DFT results

Q: What does r2SCAN+DMFT at 600 K with no U on the anions and a fixed double counting, paramagnetic give for Cr$_9$Te (#129) (double counting: fixed, bands: r2scan, kelvin: 600)?
A: The DMFT gap in the paramagnetic phase is 0.0 eV, the max. long-lived local moment m$_z$ (DMFT, PM phase) is 1.42 μB and the largest instantaneous local magnetic moment along one axis from DMFT is 2.52 μB.

Task: estimate the r2SCAN+DMFT at 600 K with a fixed double counting, paramagnetic result for ZrNbFe$_2$Ru$_2$Sn$_2$ (#115) (double counting: fixed, bands: r2scan, kelvin: 600).
Answer: DMFT gap in the paramagnetic phase 0.0 eV, max. long-lived local moment m$_z$ (DMFT, PM phase) 0.77 μB and largest instantaneous local magnetic moment along one axis from DMFT 1.80 μB

Q: What does PBEsol+DMFT at 600 K with a fixed double counting, paramagnetic give for CoNi$_2$Cu (#225) (double counting: fixed, kelvin: 600)?
A: The DMFT gap in the paramagnetic phase is 0.0 eV, the max. long-lived local moment m$_z$ (DMFT, PM phase) is 1.70 μB and the largest instantaneous local magnetic moment along one axis from DMFT is 1.88 μB.

Q: What does r2SCAN+DMFT at 600 K with a fixed double counting, paramagnetic give for Ni$_3$Pd$_5$Ag (#107) (double counting: fixed, bands: r2scan, kelvin: 600)?
A: The DMFT gap in the paramagnetic phase is 0.0 eV, the max. long-lived local moment m$_z$ (DMFT, PM phase) is 0.70 μB and the largest instantaneous local magnetic moment along one axis from DMFT is 1.04 μB.

Q: What does PBEsol+DMFT at 600 K with a fixed double counting, paramagnetic give for CoNiPd$_4$Si$_3$ (#38) (double counting: fixed, bands: pbesol, kelvin: 600)?
A: The DMFT gap in the paramagnetic phase is 0.0 eV, the DMFT mass renormalization is 2.13, the linear specific-heat coefficient γ (DMFT, per f.u.) is 33.0 mJ/(mol K²), the max. long-lived local moment m$_z$ (DMFT, PM phase) is 0.93 μB and the largest instantaneous local magnetic moment along one axis from DMFT is 1.57 μB.

Task: estimate the r2SCAN+DMFT at 600 K with a fixed double counting, paramagnetic result for TaMn (#129).
Answer: DMFT gap in the paramagnetic phase 0.0 eV, largest instantaneous local magnetic moment along one axis from DMFT 2.08 μB and max. long-lived local moment m$_z$ (DMFT, PM phase) 0.69 μB

Q: What does PBEsol+DMFT at 600 K with a fixed double counting, paramagnetic give for KNiCoTe2 (I-4m2) (double counting: fixed, bands: pbesol, kelvin: 600)?
A: The DMFT gap in the paramagnetic phase is 0.0 eV, the DMFT mass renormalization is 2.20, the linear specific-heat coefficient γ (DMFT, per f.u.) is 29.7 mJ/(mol K²), the max. long-lived local moment m$_z$ (DMFT, PM phase) is 1.10 μB and the largest instantaneous local magnetic moment along one axis from DMFT is 1.68 μB.

Task: estimate the PBEsol+DMFT at 600 K, paramagnetic result for Ba8Mo8O23 (P4/mmm) (double counting: following, bands: pbesol, kelvin: 600).
Answer: DMFT gap in the paramagnetic phase 0.0 eV, DMFT mass renormalization 2.22, linear specific-heat coefficient γ (DMFT, per f.u.) 102.0 mJ/(mol K²), max. long-lived local moment m$_z$ (DMFT, PM phase) 1.38 μB and largest instantaneous local magnetic moment along one axis from DMFT 2.16 μB

Task: estimate the PBEsol+DMFT at 600 K with a fixed double counting, paramagnetic result for Hf$_2$Ni$_9$Ge (#123) (double counting: fixed, bands: pbesol, kelvin: 600).
Answer: DMFT gap in the paramagnetic phase 0.0 eV, DMFT mass renormalization 1.27, linear specific-heat coefficient γ (DMFT, per f.u.) 5.1 mJ/(mol K²), max. long-lived local moment m$_z$ (DMFT, PM phase) 0.04 μB and largest instantaneous local magnetic moment along one axis from DMFT 1.01 μB

Q: What does r2SCAN+DMFT at 600 K with a fixed double counting, paramagnetic give for KVTe$_2$ (#63) (double counting: fixed, bands: r2scan, kelvin: 600)?
A: The DMFT gap in the paramagnetic phase is 0.0 eV, the max. long-lived local moment m$_z$ (DMFT, PM phase) is 2.28 μB and the largest instantaneous local magnetic moment along one axis from DMFT is 2.60 μB.

Task: estimate the PBEsol+DMFT at 600 K with a fixed double counting, paramagnetic result for Mn$_4$Al$_{11}$ (#2) (double counting: fixed, bands: pbesol, kelvin: 600).
Answer: DMFT gap in the paramagnetic phase 0.0 eV, DMFT mass renormalization 2.98, linear specific-heat coefficient γ (DMFT, per f.u.) 77.9 mJ/(mol K²), max. long-lived local moment m$_z$ (DMFT, PM phase) 1.50 μB and largest instantaneous local magnetic moment along one axis from DMFT 2.38 μB

Task: estimate the PBEsol+DMFT at 600 K with a fixed double counting, paramagnetic result for L21 Fe$_2$VGa (double counting: fixed, bands: pbesol, kelvin: 600).
Answer: DMFT gap in the paramagnetic phase 0.0 eV, max. long-lived local moment m$_z$ (DMFT, PM phase) 0.19 μB and largest instantaneous local magnetic moment along one axis from DMFT 1.76 μB

Task: estimate the PBEsol+DMFT at 600 K, paramagnetic result for Sr$_7$Ru$_8$O$_{24}$ (#123) (double counting: following, bands: pbesol, kelvin: 600).
Answer: DMFT gap in the paramagnetic phase 0.0 eV, max. long-lived local moment m$_z$ (DMFT, PM phase) 1.33 μB and largest instantaneous local magnetic moment along one axis from DMFT 1.96 μB

Q: What does r2SCAN+DMFT at 600 K with a fixed double counting, paramagnetic give for Zr2CrGe2 (P4/mbm) (double counting: fixed, bands: r2scan, kelvin: 600)?
A: The DMFT gap in the paramagnetic phase is 0.0 eV, the max. long-lived local moment m$_z$ (DMFT, PM phase) is 0.70 μB and the largest instantaneous local magnetic moment along one axis from DMFT is 2.09 μB.

Task: estimate the r2SCAN+DMFT at 600 K with a fixed double counting, paramagnetic result for Tc$_3$Mn$_2$C (#213) (double counting: fixed, bands: r2scan, kelvin: 600).
Answer: DMFT gap in the paramagnetic phase 0.0 eV, long-lived local magnetic moment (DMFT) 1.31 μB and DMFT instantaneous local magnetic moment 2.5 μB

Task: estimate the PBEsol+DMFT at 600 K with a fixed double counting, paramagnetic result for Ti$_5$Si$_4$ (#62).
Answer: DMFT gap in the paramagnetic phase 0.0 eV, DMFT mass renormalization 1.20, linear specific-heat coefficient γ (DMFT, per f.u.) 14.3 mJ/(mol K²), largest instantaneous local magnetic moment along one axis from DMFT 1.65 μB and max. long-lived local moment m$_z$ (DMFT, PM phase) 0.10 μB

Task: estimate the PBEsol+DMFT at 600 K with a fixed double counting, paramagnetic result for Hf$_4$Fe$_4$Ge$_3$Si$_4$ (#139) (double counting: fixed, kelvin: 600).
Answer: DMFT gap in the paramagnetic phase 0.0 eV, DMFT mass renormalization 1.70, linear specific-heat coefficient γ (DMFT, per f.u.) 64.7 mJ/(mol K²), max. long-lived local moment m$_z$ (DMFT, PM phase) 0.60 μB and largest instantaneous local magnetic moment along one axis from DMFT 1.80 μB

Q: What does r2SCAN+DMFT at 600 K with a fixed double counting, paramagnetic give for Mo$_2$N (#141)?
A: The DMFT gap in the paramagnetic phase is 0.0 eV, the DMFT mass renormalization is 1.12, the linear specific-heat coefficient γ (DMFT, per f.u.) is 5.2 mJ/(mol K²), the largest instantaneous local magnetic moment along one axis from DMFT is 1.72 μB and the max. long-lived local moment m$_z$ (DMFT, PM phase) is 0.11 μB.
Measurements on Mo2N (phase not stated) find a band gap of 0 eV (a metal, no gap).

Task: estimate the PBEsol+DMFT at 600 K, paramagnetic result for AcCoO$_3$ (#15) (double counting: following, kelvin: 600).
Answer: DMFT gap in the paramagnetic phase 1.9 eV, max. long-lived local moment m$_z$ (DMFT, PM phase) 3.60 μB and largest instantaneous local magnetic moment along one axis from DMFT 3.65 μB

Task: estimate the PBEsol+DMFT at 600 K with a fixed double counting, paramagnetic result for Cr$_5$Si$_3$ (#193) (double counting: fixed, bands: pbesol, kelvin: 600).
Answer: DMFT gap in the paramagnetic phase 0.0 eV, DMFT mass renormalization 2.06, linear specific-heat coefficient γ (DMFT, per f.u.) 57.0 mJ/(mol K²), max. long-lived local moment m$_z$ (DMFT, PM phase) 1.01 μB and largest instantaneous local magnetic moment along one axis from DMFT 2.25 μB
When Cr5Si3 (I4/mcm) is measured, the band gap is 0 eV (metallic, no gap).

Q: What does r2SCAN+DMFT at 600 K with a fixed double counting, paramagnetic give for V6Ti5Sc3NaN15 (C2) (double counting: fixed, bands: r2scan, kelvin: 600)?
A: The DMFT gap in the paramagnetic phase is 0.0 eV, the max. long-lived local moment m$_z$ (DMFT, PM phase) is 0.98 μB and the largest instantaneous local magnetic moment along one axis from DMFT is 1.96 μB.

Q: What does r2SCAN+DMFT at 600 K with a fixed double counting, paramagnetic give for Mn$_2$CuAl$_3$ (#12) (double counting: fixed, bands: r2scan, kelvin: 600)?
A: The DMFT gap in the paramagnetic phase is 0.0 eV, the max. long-lived local moment m$_z$ (DMFT, PM phase) is 1.98 μB and the largest instantaneous local magnetic moment along one axis from DMFT is 2.59 μB.

Task: estimate the r2SCAN+DMFT at 600 K with a fixed double counting, paramagnetic result for Fe$_4$AlGeSi$_4$ (#123) (double counting: fixed, bands: r2scan, kelvin: 600).
Answer: DMFT gap in the paramagnetic phase 0.0 eV, DMFT mass renormalization 1.17, linear specific-heat coefficient γ (DMFT, per f.u.) 6.0 mJ/(mol K²), max. long-lived local moment m$_z$ (DMFT, PM phase) 0.07 μB and largest instantaneous local magnetic moment along one axis from DMFT 1.54 μB

Task: estimate the PBEsol+DMFT at 600 K with a fixed double counting, paramagnetic result for Ti$_3$MoMn$_4$ (#229) (double counting: fixed, bands: pbesol, kelvin: 600).
Answer: DMFT gap in the paramagnetic phase 0.0 eV, DMFT mass renormalization 1.34, linear specific-heat coefficient γ (DMFT, per f.u.) 18.6 mJ/(mol K²), max. long-lived local moment m$_z$ (DMFT, PM phase) 0.29 μB and largest instantaneous local magnetic moment along one axis from DMFT 1.92 μB

Q: What does r2SCAN+DMFT at 600 K with a fixed double counting, paramagnetic give for Fe4NiRh (P4/mmm) (double counting: fixed, bands: r2scan, kelvin: 600)?
A: The DMFT gap in the paramagnetic phase is 0.0 eV, the max. long-lived local moment m$_z$ (DMFT, PM phase) is 2.29 μB and the largest instantaneous local magnetic moment along one axis from DMFT is 2.63 μB.

Task: estimate the r2SCAN+DMFT at 600 K with a fixed double counting, paramagnetic result for Co$_2$Mo$_5$N$_8$ (#13) (double counting: fixed, bands: r2scan, kelvin: 600).
Answer: DMFT gap in the paramagnetic phase 0.0 eV, max. long-lived local moment m$_z$ (DMFT, PM phase) 0.81 μB and largest instantaneous local magnetic moment along one axis from DMFT 1.75 μB

Task: estimate the r2SCAN+DMFT at 600 K with a fixed double counting, paramagnetic result for CoRhGe (#62) (double counting: fixed, bands: r2scan, kelvin: 600).
Answer: DMFT gap in the paramagnetic phase 0.0 eV, max. long-lived local moment m$_z$ (DMFT, PM phase) 0.42 μB and largest instantaneous local magnetic moment along one axis from DMFT 1.44 μB

Q: What does PBEsol+DMFT at 600 K with a fixed double counting, paramagnetic give for PbInTiS$_4$ (#62) (double counting: fixed, bands: pbesol, kelvin: 600)?
A: The DMFT gap in the paramagnetic phase is 0.0 eV, the DMFT mass renormalization is 1.60, the linear specific-heat coefficient γ (DMFT, per f.u.) is 18.9 mJ/(mol K²), the max. long-lived local moment m$_z$ (DMFT, PM phase) is 0.57 μB and the largest instantaneous local magnetic moment along one axis from DMFT is 1.56 μB.

Q: What does PBEsol+DMFT at 600 K with a fixed double counting, paramagnetic give for Cr$_6$Ga$_2$GeCN$_2$ (#166)?
A: The DMFT gap in the paramagnetic phase is 0.0 eV, the DMFT instantaneous local magnetic moment is 3.84 μB and the long-lived local magnetic moment (DMFT) is 3.60 μB.

Task: estimate the r2SCAN+DMFT at 600 K with a fixed double counting, paramagnetic result for Mg$_4$Ti$_3$VN$_8$ (#166) (double counting: fixed, bands: r2scan, kelvin: 600).
Answer: DMFT gap in the paramagnetic phase 0.0 eV, max. long-lived local moment m$_z$ (DMFT, PM phase) 0.61 μB and largest instantaneous local magnetic moment along one axis from DMFT 1.68 μB

Task: estimate the PBEsol+DMFT at 600 K with U = 5 eV and a fixed double counting, paramagnetic result for CaNi2H2 (I4/mmm) (u: 5.0, double counting: fixed, bands: pbesol, kelvin: 600).
Answer: DMFT gap in the paramagnetic phase 0.0 eV, DMFT mass renormalization 1.40, linear specific-heat coefficient γ (DMFT, per f.u.) 16.2 mJ/(mol K²), max. long-lived local moment m$_z$ (DMFT, PM phase) 0.20 μB and largest instantaneous local magnetic moment along one axis from DMFT 1.03 μB

Task: estimate the PBEsol+DMFT at 600 K with a fixed double counting, paramagnetic result for Sc$_8$CrCo$_{15}$ (#166) (double counting: fixed, bands: pbesol, kelvin: 600).
Answer: DMFT gap in the paramagnetic phase 0.0 eV, DMFT mass renormalization 1.73, linear specific-heat coefficient γ (DMFT, per f.u.) 141.2 mJ/(mol K²), long-lived local magnetic moment (DMFT) 1.92 μB and DMFT instantaneous local magnetic moment 2.75 μB